First-principles data

compound  space group  case  theory  remark  result
quartz (silicon dioxide)  P3221  Zn atom occupying a Si lattice site, in its lowest form at each charge  HSE06  the supercell may bias an open shell's anisotropy; not checked against measurements  shift of the defect formation energy on -1.5% hydrostatic volume change, q = -1, Fermi level pinned at the valence band maximum 36 meV; shift of the defect formation energy on +1.5% hydrostatic volume change, q = -1, Fermi level pinned at the valence band maximum -37 meV; ΔE_form (-2% biaxial strain, (001) plane, q = -1, EF at VBM) 100 meV; strain-induced shift in formation energy for the lowest-energy defect orientation, uniaxial stress along [100], -1% strain, q = -1, EF = E_VBM 6 meV; strain-induced shift in formation energy for the lowest-energy defect orientation, uniaxial stress along [100], +1% strain, q = -1, EF = E_VBM -49 meV
dissociation of an isolated SbOF2 molecule into SbOF and F⁻ upon capture of a free electron  -  -  CCSD(T)//ωB97X-D3(BJ)  not checked against measurements  thermochemical onset at 0 K -0.44 eV
loss of H⁺ and H2O from [Fe(OH)(H2O)5]⁺ to give [Fe(OH)2(H2O)3] in water  -  -  PBE0-D3(BJ)/SMD//B3LYP-D4 with no outer waters and a literature proton hydration energy  the same calculation in ωB97M-V/SMD missed its lab check; the method's mean absolute error on like measurements is 4.1 log units  ionisation constant pKa at 25 °C 11.3
freestanding (11-20)-oriented film of wurtzite AlN (P63mc, 10 cation layers thick)  -  with 4 H2O taken up on each face per 27 Å² cell  r²SCAN+rVV10  not checked against measurements  mean effective coordination number CN_eff for cation plane 1 from the top surface and its counterpart from the bottom surface 3.9; mean effective coordination number CN_eff for cation plane 2 from the top surface and its counterpart from the bottom surface 4.0; mean effective coordination number CN_eff for cation plane 3 from the top surface and its counterpart from the bottom surface 4.0; mean effective coordination number CN_eff for cation plane 4 from the top surface and its counterpart from the bottom surface 4.0; mean effective coordination number CN_eff for cation plane 5 from the top surface and its counterpart from the bottom surface 4.0
normal spinel magnesium aluminum oxide  -  Ga atom occupying an Al lattice site, in the growth that favours it most, with chemical potentials relative to the elements of 0 eV for Ga and -2.9 eV for Al  r²SCAN with HSE06 band edges  not checked against measurements  energy of formation for net charge 0 with the electron chemical potential at the VBM 0.26 eV; energy of formation for net charge -1 with the electron chemical potential at the VBM 7.77 eV; energy of formation for net charge -2 with the electron chemical potential at the VBM 14.39 eV; formation energy (EF = Eg/2) 0.26 eV
pair of neutral Ga and Ge atoms in vacuum  -  lowest electronic state found, relative to the separate atoms  scalar-relativistic ωB97M-V  not checked against measurements  interatomic potential at 1.2 Å 40.21 eV; interatomic potential at 1.3 Å 25.58 eV; interatomic potential at 1.4 Å 16.18 eV; interatomic potential at 1.5 Å 10.01 eV; interatomic potential at 1.6 Å 5.916 eV; interatomic potential at 1.8 Å 1.429 eV
Si dangling bond (Si₂Ge back-bonds) near the interface of HfO2/SiO2 with Si0.75Ge0.25(001) strained to the Si lattice  -  0.5 Å into the Si0.75Ge0.25 from interface 1, the upper (001) face of Si0.75Ge0.25 against SiO2  TASK  one site in one model; the same calculation in HSE06 failed its lab check on Si and SiC  thermodynamic charge-state transition energy (0/-1) from the valence band top of Si0.75Ge0.25 0.31 eV
a-InGaZnO4 obtained at a quenching rate of 270 K ps⁻¹  -  O atom (bonded to 1 In and 2 Zn at 1.84 to 2.03 Å), defect-free, quenched sample 3  HSE06 on r²SCAN geometries  such values missed their lab check; a learned potential made the glass  ¹⁷O C_Q 4.26 MHz
phosphorus at the coincidence-lattice interface of copper (111) with the (0001) face of β-phase Si3N4  -  substituting on the most open Cu site, one solute atom per 0.50 nm², matched at 9:1 surface cells, rotated by 0°, Si3N4 strained by -0.3% and -0.3%  r2SCAN  not checked against measurements; an idealized interface, with no sites tried inside the Si3N4  segregation energy relative to a substitutional site in bulk Cu (negative = favorable segregation) -0.52 eV
LuPd3  Pm-3m  r2SCAN structure  PBEsol + Boltzmann transport with a constant mean free path  the same calculation in r2SCAN missed its lab check  295 K ordinary Hall coeff. (low field, − for electrons, + for holes) 2.96 ×10⁻¹⁰ m³/C
single Rh impurity in OSG (SiCOH) with a CH3/Si ratio of 1  -  Fermi level at mid-gap  r2SCAN  not checked against measurements; the glass is a bond-switching model  ground-state charge state 0.00 e
AlH2 adsorbed on W(110)  -  -  RPBE//rev-vdW-DF2  the same calculation in rev-vdW-DF2 missed its lab check; some starts fell apart, so it may be short-lived  reaction energy for formation from Al(s) and H2(g) -1.29 eV
the gas-phase reaction RhI3 → RhI2 + I  -  -  r²SCAN+rVV10//PBE0-D3(BJ)  not checked against measurements; a ground state's spin is unsure  ΔH_rxn at 298 K 182.0 kJ/mol
clean TiN(100) surface  -  reaction Ru(tmm)(CO)3 → Ru(tmm)(CO)2* + CO* (Ru(tmm)(CO)3 = tricarbonyl(trimethylenemethane)ruthenium) at a full inhibitor layer of CF3COOH (bound by CF3COOH → C2O2F3* + ½ H2; 5.6 per nm²), 1.78 nm² cell, gas at 10 Pa  transition-state theory on rev-vdW-DF2//r²SCAN+rVV10  not checked against measurements; from a constrained structure, not a true saddle; its electronic state is in doubt; with estimated vibrations  Arrhenius activation energy Ea with the adsorbed state as initial state, T = 250 °C 6.08 eV; log10(k/s⁻¹) from the adsorbed state at 250 °C -47.3
4H-SiC  P63mc  In on Si's site, on the hexagonal site of Si, net spin 1 μB at charge 0 and 0 μB at charge -1  HSE06  such barriers missed their lab check, and real ones can be far lower  Marcus barrier for hole capture in charge state -1 0.01 eV
pair of neutral P and Zn atoms in vacuum  -  lowest electronic state found, classical scattering by the repulsive part of the potential, by centre-of-mass energy  scalar-relativistic PBE0  not checked against measurements  momentum-transport cross section for collisions at 100 eV 3.03 Å²; momentum-transport cross section for collisions at 300 eV 1.79 Å²; momentum-transport cross section for collisions at 1000 eV 0.931 Å²; momentum-transport cross section for collisions at 3000 eV 0.435 Å²
pristine Ru(0001)  -  surface Ru atom (bonded to 9 Ru, and to 2 C of the adsorbate; 0.2 Å above the adsorbate-free surface's top heavy atom) beside intact adsorbed tricarbonyl(1,3-cyclohexadiene)ruthenium, coverage 0.99 per nm²  r²SCAN+rVV10  at best metastable, as a reacted form is lower  min. Ru-Ru bond distance 2.68 Å; max. Ru-Ru bond distance 2.81 Å; shortest Ru–C_ads bond distance 2.19 Å; d_max(Ru–C) to the adsorbate 2.20 Å
wurtzite gallium(III) nitride  -  Mn atom occupying a Ga lattice site, charge +2, spin 1, about C3v symmetry, nucleus: Ga with 4 N at 1.94 to 1.96 Å, 5.53 Å from the atom with the most spin, mean of 6 alike  HSE06  -  CQ(⁶⁹Ga) 4.98 MHz; η_EFG 0.58; atomic spin population (Voronoi partitioning) 0.000 electrons
TS3 for Si–N bond cleavage in Si(NH2)3-N(CH3)SiH3 (SiCN cluster model) by aqueous HF2⁻  -  3 further explicit waters, etchant at 1 mol/L, associative path; at this point: H transfer  B3LYP-D4/C-PCM  -  Si–N(leaving group) distance 2.057 Å; imaginary-mode frequency νi (magnitude) 673 cm⁻¹
the reaction Ti(cyclo[CCHCHCHCH])* → Ti* + cyclo[CCHCHCHCH]* on Al-terminated Al3Ti(110)  -  -  rev-vdW-DF2  -  stretched Ti-C bond length in the TS geometry (bond breaking) 3.55 Å; magnitude of the imaginary vibrational wavenumber at the saddle point, slab kept rigid 16 cm⁻¹; net atomic Bader charges summed over the adsorbate in the transition state -0.95 e; change in forward activation energy on including zero-point energy -0.05 eV
gaseous Mo(OMe)3  -  name: trimethoxomolybdenum  ωB97M-V//ωB97X-D3(BJ)  -  Mo 4d weight in the excess-electron MO of the relaxed anion 56 %; Mo 5s weight in the excess-electron MO of the relaxed anion 38 %; RMS radius of the excess-electron orbital in the relaxed anion 2.1 Å
mono-H-terminated Si(100)-(2×1) (one H bonded to each dimer atom)  -  etch step (*Si)2(*SiH)SiF + HF(g) → (*Si)(*SiH)SiF2 + *SiH (HF breaking the Si-Si back bond), 1.18 nm² cell  transition-state theory on r²SCAN+rVV10  this method missed its lab check on barriers  log10(rate/s⁻¹) per free site, from the gas at 1 Torr and 25 °C -15.4; log10(rate/s⁻¹) per free site, from the gas at 1 Torr and 250 °C -7.5; log10(rate/s⁻¹) per free site, from the gas at 1 Torr and 600 °C -3.1; log10 of the rate constant (s⁻¹) from the adsorbed state at 25 °C -11.7; log10 of the rate constant (s⁻¹) from the adsorbed state at 250 °C -1.4; log10 of the rate constant (s⁻¹) from the adsorbed state at 600 °C 4.1
substitutional defect Mn_Se in an unsupported 2H-WSe2 sheet one monolayer thick  -  -  HSE06  may be a broken-symmetry spin state; such sites, shapes and spins missed their lab check  net magnetic moment from spin at q = +1 4 Bohr magnetons; net magnetic moment from spin at q = 0 3 Bohr magnetons; net magnetic moment from spin at q = -1 4 Bohr magnetons
Al/Ta co-substituted ZrO2 (monoclinic, P21/c) with cation fractions of 12.5% and 12.5%, respectively  -  stress-free, one quasi-random Zr24Al4Ta4O64 cell  r²SCAN+rVV10  -  ECN(Al) 5.2; average bond length lav of Al 1.926 Å; ECN(Zr) 6.5; average bond length lav of Zr 2.127 Å; ECN(Ta) 6.3; average bond length lav of Ta 2.028 Å
transition state in the aqueous cleavage of the Zn-O bond of Zn(OH)(H2O)2-OZn(OH)(H2O)2 (a cluster model of an oxide of In, Ga, Zn or Sn, such as IGZO or ITO) by water  -  3 further explicit waters, in pure water, hydrolysis; at this point: Zn-O breaks  B3LYP-D4/C-PCM  -  Zn–O(leaving group) distance 2.733 Å; imaginary-mode frequency νi (magnitude) 120 cm⁻¹
Si(001)–SiO2 interface model 3  -  Si atom (bonded to 4 Si at 2.35 to 2.57 Å; 2.1 Å from the defect's centre; 7.7 Å into the Si from the interface) at a Si vacancy (charge -2; 8.8 Å into the Si from the interface) in a stack  HSE06 ΔSCF  atoms' shifts narrowly missed their lab check; one small model of the interface; the carrier is trapped on other atoms nearby; the frozen core made Si's shifts 12% too large in test molecules  Si 2p binding energy shift with respect to the same atom without the defect -0.88 eV
gas-phase dissociation BH2(SiMe3) → BH2 + SiMe3  -  -  PBE0-D3(BJ)//ωB97X-D3(BJ)  not checked against measurements  0 K bond dissociation energy 3.58 eV
titanium monosilicide (110) surface  Pnma  outer planes as cut: Ti/Ti/Si/Si at depths of 0.0/0.5/0.9/1.2 Å, axes: 6.5 × 3.6 × 5.0 Å  optB88-vdW//rev-vdW-DF2  not checked against measurements  electron work function 3.68 eV
ordered Hf0.5Zr0.5O2  Pc  interstitial H adjacent to an Y atom occupying a Zr lattice site, polar orthorhombic phase, Hf and Zr in alternate (001) planes, charge 0, C1 symmetry, local vibrational mode: the highest of 3, mainly a stretch of O-H  HSE06 at r²SCAN's lattice  -  harmonic vibrational wavenumber 3652 cm⁻¹
gas-phase dissociation TiF4(NH3)⁺ (in loosely held pieces) → TiF4⁺ + NH3  -  -  ωB97M-V//ωB97X-D3(BJ)  not checked against measurements  ΔE of dissociation at 0 K 4.78 eV
the gas-phase dissociative electron attachment e⁻ + ZrCl2(OtBu) → ZrCl(OtBu) + Cl⁻  -  -  ωB97M-V//ωB97X-D3(BJ)  not checked against measurements; a ground state's spin is unsure  thermochemical onset at 0 K 1.85 eV
gas-phase dissociative electron attachment e⁻ + In(acac) → In⁻ + acac  -  acac: acetylacetonato  r²SCAN-D4//ωB97X-D3(BJ)  not checked against measurements; an atom's spin-orbit lowering may be too small  thermochemical onset at 0 K 3.42 eV